Computed values

SevenNet-l3i5 (machine-learned potential) run on Nb₂ZrSi₃Ge₃ (space group C2, no. 5) finished: Voigt–Reuss–Hill shear modulus = 78.92 GPa, aggregate Young's modulus Y (VRH) = 196.1 GPa, Poisson's ratio (Voigt–Reuss–Hill average) = 0.242, aggregate compressional wave velocity V_P = 5.923 km s⁻¹, aggregate shear-wave velocity V_S = 3.455 km s⁻¹, Debye temperature (elastic) = 451.2 K
HSE06 hybrid DFT run on AlAuSc₂ (space group P4/mmm, no. 123) (remark: doubtful) finished: Voigt–Reuss–Hill shear modulus = 47.93 GPa, Poisson's ratio (Voigt–Reuss–Hill average) = 0.281, aggregate compressional wave velocity V_P = 4.861 km s⁻¹, aggregate shear-wave velocity V_S = 2.684 km s⁻¹, Debye temperature (elastic) = 330.4 K